DFT results

Formula; Symmetry; Theory; States at the Fermi level per eV per atom of its element (Pu 6d); States at the Fermi level per eV per atom of its element (Pu 5f); States at the Fermi level per eV per atom of its element (Ni 3d)
monoclinic PuNi₄; C2/m, monoclinic; r2SCAN; 0.34; 1.28; 0.70